DFT results

Compound  Symmetry  Theory  Total magnetic moment per atom [μB/atom]
AgHg4Te4I  Cm  HSE06+D3  0.00
LaMgO(BO₃)  P2₁/c, No. 14  r2SCAN  0.00